At the r2SCAN level, LiNpBe<sub>2</sub>H<sub>8</sub> (space group P-3m1) shows a valence-band hole effective mass within the ab plane of 26 m_e. According to r2SCAN+rVV10, NaTlZnCl<sub>4</sub> (space group P2<sub>1</sub>/m) has a c-axis hole effective mass of 0.67 m_e, an effective hole mass m<sub>h</sub> along the reciprocal axis a* of 1.7 m_e and a hole eff. mass (b direction) of 2.5 m_e. At the r2SCAN level, TlCoHfS<sub>3</sub> (space group P2<sub>1</sub>/m) shows a hole eff. mass (b direction) of 1.7 m_e and an effective mass of holes at an angle of 2° to [101] of 7.8 m_e. According to r2SCAN+U, Fr2CoSiO4 (space group Cmc21) has a c-axis hole effective mass of 4.9 m_e and a hole effective mass along the a axis of 9.9 m_e. According to r2SCAN+rVV10, La<sub>2</sub>Te<sub>2</sub>S (space group Cmc2<sub>1</sub>) has a c-axis hole effective mass of 1.4 m_e, a hole effective mass along the a axis of 1.5 m_e and a hole eff. mass (b direction) of 9.7 m_e. At the r2SCAN+U level, MnBO<sub>3</sub> (space group C2/c) shows an effective hole mass along a direction 10° from the a axis of 0.85 m_e, a hole effective mass at 10° from the normal to the ab plane of 2.6 m_e and a hole eff. mass (b direction) of 6.9 m_e. At the r2SCAN+rVV10 level, KS<sub>2</sub>F<sub>9</sub> (space group P-1) shows an effective mass of holes at an angle of 25° to [1−1−1] of 6.8 m_e, an effective mass of holes at an angle of 28° to [111] of 13 m_e and an effective mass of holes at an angle of 11° to [11−1] of 29 m_e. According to r2SCAN, Ca<sub>4</sub>HoO(BO<sub>3</sub>)<sub>3</sub> (space group Cm) has a hole eff. mass (b direction) of 2.7 m_e, an effective mass of holes at an angle of 15° to [101] of 3.2 m_e and an effective mass of holes at an angle of 28° to [10−1] of 26 m_e. According to r2SCAN+rVV10, K2PtBr6 (space group C2/m) has an effective hole mass along a direction tilted 12° from the normal to the b–c plane of 1.8 m_e, a hole eff. mass (b direction) of 2.0 m_e and a valence-band hole effective mass at an angle of 12° to c of 2.2 m_e. At the r2SCAN level, SrZrSiO5 (space group C2/c) shows a c-axis hole effective mass of 0.51 m_e and an effective hole mass m<sub>h</sub> along the reciprocal axis a* of 23 m_e. According to r2SCAN+U+rVV10, NaWF6 (space group P-1) has an effective hole mass m<sub>h</sub> parallel to [111] of 27 m_e. At the r2SCAN+U level, Cu<sub>2</sub>CoF<sub>9</sub> (space group C2/m) shows a hole effective mass along the a axis of 6.0 m_e and a hole eff. mass (b direction) of 21 m_e. At the r2SCAN level, SrBr2·2H2O (space group C2/c) shows a valence-band hole effective mass at an angle of 2° to c of 1.9 m_e, a hole eff. mass (b direction) of 3.8 m_e and an effective hole mass along a direction tilted 2° from the normal to the b–c plane of 30 m_e. At the r2SCAN level, KPa<sub>2</sub>O<sub>5</sub>F (space group P4/mmm) shows a valence-band hole effective mass within the ab plane of 0.65 m_e and a c-axis hole effective mass of 4.8 m_e. According to r2SCAN, K<sub>2</sub>Sn(SO<sub>4</sub>)<sub>2</sub> (space group R-3m) has a valence-band hole effective mass within the ab plane of 1.6 m_e and a c-axis hole effective mass of 18 m_e. According to r2SCAN+U, NiFe<sub>3</sub>Cr<sub>2</sub>(PO<sub>4</sub>)<sub>6</sub> (space group P1) has an effective mass of holes at an angle of 4° to [01−1] of 18 m_e and an effective hole mass along a direction 17° from the a axis of 44 m_e. At the r2SCAN+rVV10 level, AlPS4 (space group C2/m) shows an effective hole mass along a direction tilted 13° from the normal to the b–c plane of 0.74 m_e, a hole eff. mass (b direction) of 1.6 m_e and a valence-band hole effective mass at an angle of 13° to c of 3.9 m_e. At the r2SCAN level, Ac<sub>2</sub>HgF<sub>8</sub> (space group C2/m) shows a hole eff. mass (b direction) of 5.5 m_e and a c-axis hole effective mass of 24 m_e. According to r2SCAN+rVV10, Ag3NbSe2S2 (space group Cmm2) has a c-axis hole effective mass of 0.81 m_e, a hole effective mass along the a axis of 0.84 m_e and a hole eff. mass (b direction) of 0.85 m_e. According to r2SCAN, KNa<sub>2</sub>AsO<sub>4</sub> (space group Pmn2<sub>1</sub>) has a hole effective mass along the a axis of 8.9 m_e, a c-axis hole effective mass of 14 m_e and a hole eff. mass (b direction) of 15 m_e. According to r2SCAN+rVV10, Cs<sub>5</sub>KH<sub>6</sub> (space group C2/m) has an effective hole mass along a direction 8° from the a axis of 0.85 m_e, a hole effective mass at 8° from the normal to the ab plane of 0.91 m_e and a hole eff. mass (b direction) of 0.92 m_e. According to r2SCAN+rVV10, B4O5F2 (space group C2/m) has a c-axis hole effective mass of 1.4 m_e and a hole eff. mass (b direction) of 1.5 m_e. According to r2SCAN+rVV10, Tl2HfBr2Cl4 (space group C2/m) has a hole eff. mass (b direction) of 1.2 m_e, an effective hole mass along a direction tilted 11° from the normal to the b–c plane of 1.7 m_e and a valence-band hole effective mass at an angle of 11° to c of 2.2 m_e. At the r2SCAN level, Bi<sub>2</sub>PdO<sub>4</sub> (space group P4/ncc) shows a valence-band hole effective mass within the ab plane of 17 m_e and a c-axis hole effective mass of 0.39 m_e.